DFT results

According to HSE06, CdSSe3Sn3 in R3m (remark: doubtful: the cells may differ in a second way, such as a distortion that only some of them made, so their differences needn't come from the stated change) has a computed band gap of 0.35 eV.